Within HSE06, near-interfacial V_O in a stack of nitrided SiO$_{2}$ on the polar basal planes of 4H-SiC (5.5 Å into the amorphous SiO$_{2}$ film, measured from interface 1 (Si-polar (0001) surface of 4H-SiC in contact with nitrided SiO$_{2}$), site with 2-fold coordination to Si) (remark: one site in one model) is found to have a total spin magnetic moment (q = 0) of 0.00 Bohr magnetons and a shortest distance between Si atoms on opposite sides of the vacancy, charge state 0 of 2.53 Å.

interstitial hydrogen near the interface between amorphous ZrO$_{2}$ and the underlying amorphous Al$_{2}$O$_{3}$ (on the a-Al$_{2}$O$_{3}$ side, 1.7 Å from interface 1, bonds: 1 O at charge +1, 1 Al at charge -1) was studied in HSE06 (remark: one site in one model), where its total spin magnetic moment (q = +1) equals 0.00 Bohr magnetons, its shortest bond length of the H atom, to O, charge state +1 equals 0.981 Å and its atomic charge of H in the intrinsic atomic orbital basis, charge state +1 equals 0.38 e.

an O vacancy near the interface of amorphous HfO2 on amorphous InGa3Zn2O8 (3.4 Å into the amorphous HfO2 from interface 1, at a site bonded to 4 Hf) was studied in HSE06 (remark: one site in one model), where its total spin magnetic moment (q = +2) equals 0.00 Bohr magnetons and its shortest distance between Hf atoms on opposite sides of the vacancy, charge state +2 equals 3.61 Å.

an N vacancy near the interface of a Si$_{3}$N$_{4}$ layer on the polar faces of GaN (Si$_{3}$N$_{4}$/GaN interface #1 (Ga-polar, (0001)), 3.7 Å on the amorphous Si$_{3}$N$_{4}$ side, bonded to 3 Si) was studied in HSE06 (remark: one site in one model; the defect moves or rebonds away from this site), where its total spin magnetic moment (q = 0) equals 1 Bohr magnetons, its shortest distance between Si atoms on opposite sides of the vacancy, charge state 0 equals 2.35 Å and its maximum Hirshfeld spin moment on a single atom (Si), charge state 0 equals 0.39 Bohr magnetons.

Within HSE06, an O vacancy with added N near the interface of amorphous Al2O3 on amorphous InGa3Zn2O8 (0.3 Å into the amorphous InGa3Zn2O8 from interface 1) (remark: one site in one model) is found to have a total spin magnetic moment (q = 0) of 1 Bohr magnetons, a shortest bond length of the N atom, to Ga, charge state 0 of 1.893 Å, an atomic charge of N in the intrinsic atomic orbital basis, charge state 0 of -0.86 e and a maximum Hirshfeld spin moment on a single atom (N), charge state 0 of 0.77 Bohr magnetons.

O-vacancy defect near the interface between Al$_{2}$O$_{3}$ and Si(001) (amorphous Al$_{2}$O$_{3}$ side, 5.4 Å from Si/Al$_{2}$O$_{3}$ interface 1 at the upper Si(001) face, site coordinated to 4 Al) was studied in HSE06 (remark: one site in one model), where its total spin magnetic moment (q = +2) equals 0.00 Bohr magnetons and its shortest distance between Al atoms on opposite sides of the vacancy, charge state +2 equals 3.14 Å.

O adatom on freestanding monolayer 1T-ZrSe$_{2}$ was studied in HSE06 (remark: the same atoms are lower as another defect; a carrier spreads over the cell; such sites, shapes and spins missed their lab check), where its total spin magnetization for charge state +1 equals 1 Bohr magnetons, its nearest-neighbor O–Se distance in charge state +1 equals 1.99 Å, its Bader charge on O (q = +1) equals -1.16 e, its total spin magnetization for charge state -1 equals 1 Bohr magnetons, its nearest-neighbor O–Zr distance in charge state -1 equals 1.75 Å and its O atom height h relative to the outer atomic plane of the sheet at charge -1 equals 1.18 Å.

interstitial oxygen near the interface between amorphous HfO$_{2}$ and the underlying amorphous In$_{3}$GaZn$_{2}$O$_{8}$ (0.9 Å into the amorphous HfO2 from interface 1, bonded to 2 Hf + 1 O at charge +1, bonded to 1 Hf + 1 In + 1 Zn at charge -2) was studied in HSE06 (remark: one site in one model), where its total spin magnetic moment (q = -1) equals 1 Bohr magnetons, its shortest bond length of the O atom, to Zn, charge state -1 equals 2.063 Å, its atomic charge of O in the intrinsic atomic orbital basis, charge state -1 equals -0.70 e and its maximum Hirshfeld spin moment on a single atom (O), charge state -1 equals 0.60 Bohr magnetons.

Within HSE06, Ni on Pd's site in free-standing monolayer PdSe2 (pentagonal) (remark: such sites, shapes and spins missed their lab check) is found to have a total spin magnetization for charge state 0 of 0.0 Bohr magnetons, a nearest-neighbor Ni–Se distance in charge state 0 of 2.33 Å, a Bader charge on Ni (q = 0) of 0.42 e, a total spin magnetization for charge state -1 of 1 Bohr magnetons, a nearest-neighbor Ni–Se distance in charge state -1 of 2.41 Å and a Bader charge on Ni (q = -1) of 0.42 e.

Within HSE06-D3(BJ) on r2SCAN+rVV10 geometries, a single N atom on a pristine freestanding 1H-WS$_{2}$ monolayer (at its deepest site) (remark: a lower state that displaces an atom of the sheet isn't counted) is found to have a net spin magnetic moment μ$_{s}$ of 1 Bohr magnetons and a calculated E$_{gap}$(Γ) for a sheet supercell of 81 atoms of 2.20 eV.

Within HSE06, an As dangling bond (backed by one As, one Ga and one In) with added OH near the interface of Al2O3 on As-terminated In0.5Ga0.5As(001) (interface 1 (Al$_{2}$O$_{3}$ on the upper As-terminated In$_{0.5}$Ga$_{0.5}$As(001) face), 0.9 Å into the In$_{0.5}$Ga$_{0.5}$As) (remark: one site in one model; the passivant also bonds to other atoms) is found to have a total spin magnetic moment (q = 0) of 0.00 Bohr magnetons.

H interstitial near the m-HfO$_{2}$(001)/a-SiO$_{2}$ interface (on the a-SiO$_{2}$ side, 1.5 Å from interface 1, bonds: 1 O at charge +1, 1 Si at charge -1) was studied in HSE06 (remark: one site in one model), where its total spin magnetic moment (q = +1) equals 0.00 Bohr magnetons, its shortest bond length of the H atom, to O, charge state +1 equals 0.962 Å and its atomic charge of H in the intrinsic atomic orbital basis, charge state +1 equals 0.42 e.